LAK run on La2RhPt3Sn4 [P-4m2], at 6 GPa finished: DOS within ~0.2 eV of EF = 0.539 states/eV per atom
rSCAN run on Hf5AlC2 [P-6m2] finished: DOS within ~0.2 eV of EF = 0.354 states/eV per atom
TM run on HfFePb₂O₆ [Fm3̄m, No. 225] finished: DOS within ~0.2 eV of EF = 0.412 states/eV per atom, degree of spin polarisation around EF = -100 %, largest on-site spin moment = 1.594 μ_B
MS2 run on PtAuAs₂ [P3̄m1, No. 164] finished: DOS within ~0.2 eV of EF = 0.449 states/eV per atom, Fermi velocity averaged over the Fermi surface = 6.106 10⁵ m/s
AM05 run on NbAg [P4/mmm] finished: DOS within ~0.2 eV of EF = 0.899 states/eV per atom, Fermi velocity averaged over the Fermi surface = 5.521 10⁵ m/s
mBEEF run on Fr₂CuBr₅ [P4/mmm, No. 123] finished: DOS within ~0.2 eV of EF = 0.476 states/eV per atom
OFR2 run on ZrW₂SeS₅ [Cm, No. 8] finished: DOS within ~0.2 eV of EF = 0.607 states/eV per atom
HSE06 hybrid DFT run on Cu [R3̄m, No. 166] finished: DOS within ~0.2 eV of EF = 0.233 states/eV per atom, Fermi velocity averaged over the Fermi surface = 13.35 10⁵ m/s
WC run on Ag₈Cu [C2/m, No. 12] finished: DOS within ~0.2 eV of EF = 0.239 states/eV per atom
DFT (PBEsol) run on Ti2Ta2Cr2C3 [C2/m], on the lattice of Ti2Ta2Nb2C3 finished: DOS within ~0.2 eV of EF = 0.590 states/eV per atom
DFT (PBEsol) run on Hf₂N [I4₁/amd, No. 141], under uniaxial strain of +2.4% in the [110] direction finished: DOS within ~0.2 eV of EF = 0.429 states/eV per atom, strain-induced change in total energy = 5.861 meV/atom, σ_uniaxial (tensile > 0) = 5.182 GPa
DFT (PBEsol) run on RuFeP₂ [P2₁/m, No. 11] finished: DOS within ~0.2 eV of EF = 0.446 states/eV per atom, degree of spin polarisation around EF = -31.59 %, largest on-site spin moment = 0.307 μ_B
HSE06 hybrid DFT run on CdSb₂ [P3̄m1, No. 164] finished: DOS within ~0.2 eV of EF = 0.346 states/eV per atom
r2SCAN meta-GGA run on VW₂ [P2₁/m, No. 11] finished: DOS within ~0.2 eV of EF = 0.584 states/eV per atom
r2SCAN meta-GGA run on NbRe₂S₄Se₂ [P3m1, No. 156] finished: DOS within ~0.2 eV of EF = 0.680 states/eV per atom
PBEsol+SOC run on FeNiCu₂ [I4̄m2, No. 119] finished: DOS within ~0.2 eV of EF = 0.846 states/eV per atom, largest on-site spin moment = 2.715 μ_B, largest magnitude of the atomic orbital moment μL = 0.071 μ_B